Computed values

Compound & Space group & Case & Theory & Remark & Result \\
\hline
trigonal In$_2$NAs & P3m1 & - & GGA-PBEsol & - & near-Fermi-level density of states (DOS, window half-width ≈ 0.2 eV) 0.181 states/eV per atom; average band velocity magnitude at E$_F$ 3.977 10⁵ m/s \\
trigonal Zn$_3$Hg$_2$MgS$_6$ & P3m1 & - & PBEsol+U & - & computed E$_g$^dir 0.784 eV \\
orthorhombic BiBa$_2$KO$_5$ & Immm & -3% biaxial strain in (010), no Poisson relaxation & GGA-PBEsol & - & computed energy gap 1.96 eV \\
hexagonal lithium phosphide & P6$_3$/mmc & P = 6 GPa & GGA-PBEsol & - & lowest optical phonon frequency at Γ (imaginary shown as negative) 134.3 cm-1 \\
tetragonal GaYSi$_2$ & P4/mmm & lattice parameters set to YGaAl$_2$ values & r2SCAN meta-GGA & - & average distance from each atom to its closest neighbor 2.981 Å; average nearest-neighbor distance at the 12-coordinate Si site 2.997 Å \\
Zr2Sn2PtS10 & P-3m1 & - & rVV10 & - & computed E$_g$^dir 1.165 eV \\
triclinic ScKTeSe & P1 & - & HSE06 hybrid DFT & - & cell volume per atom 29.4 A^3/atom \\
tetragonal LaGeAl$_3$ & I4mm & - & r2SCAN+SOC & - & near-Fermi-level density of states (DOS, window half-width ≈ 0.2 eV) 0.326 states/eV per atom \\
wurtzite magnesium telluride & - & biaxially strained by -0.75% in the (0001) plane & HSE12s & - & lowest optical phonon frequency at Γ (imaginary shown as negative) 41.39 cm-1 \\
TiHf3B4 & Pmm2 & - & DFT-LDA & - & near-Fermi-level density of states (DOS, window half-width ≈ 0.2 eV) 0.611 states/eV per atom \\
Rb2AcLaSe4 & P2/m & on the lattice of K2AcLaSe4 & HSE06 hybrid DFT & - & computed E$_g$^dir 3.124 eV \\
hexagonal Mn$_2$N (dimanganese nitride) & P6$_3$/mmc & - & DFT-LDA & - & near-Fermi-level density of states (DOS, window half-width ≈ 0.2 eV) 0.854 states/eV per atom \\
orthorhombic AuAsS & Pnma & lattice parameters set to CuAsS values & HSE06 hybrid DFT & - & near-Fermi-level density of states (DOS, window half-width ≈ 0.4 eV) 0.090 states/eV per atom \\
Ba2SnO4 & Pbam & - & r2SCAN-L & - & computed E$_g$^dir 2.666 eV \\
ZrNbTiN3 & P6322 & - & HSE06 hybrid DFT & - & computed energy gap 0.00 eV \\
tetragonal GaPSe$_4$ & P$\bar{4}$2c & P = 0.5 GPa & rVV10 & - & lowest optical phonon frequency at Γ (imaginary shown as negative) 43.51 cm-1 \\
trigonal OsCa$_2$O$_6$ & P$\bar{3}$ & - & SevenNet-l3i5+D3(BJ) (machine-learned potential) & without LO-TO splitting & highest phonon wavenumber at q = 0 (without LO–TO splitting) 759 cm-1 \\
monoclinic ZnNaCsO$_2$ & C2/c & - & r2SCAN meta-GGA & - & m$_h$* (harmonic average over directions) 1.806 m0 \\
tetragonal AgSc$_2$Si$_2$ & P4/mbm & - & WC & - & cell volume per atom 17.4 A^3/atom \\
Zr2TaRu6Sn3 & Cmmm & - & HSE06 hybrid DFT & - & formation energy per atom -0.57 eV atom⁻¹ \\
orthorhombic ZnBeS$_2$ & Pmn2$_1$ & - & SG4 & - & cell volume per atom 16.4 A^3/atom \\
orthorhombic ZnCa$_3$O$_4$ & Cmmm & - & rigid-ion Morse (force field) & - & cell volume per atom 12.6 A^3/atom \\
triclinic BaB$_2$ZrS$_3$O$_3$ & P1 & - & HISS & - & cell volume per atom 17.7 A^3/atom \\
rhombohedral Ga$_2$As$_2$STe$_5$ & R3m & - & r2SCAN meta-GGA & doubtful: it includes the strain energy of another functional's geometry & formation energy per atom -0.12 eV atom⁻¹ \\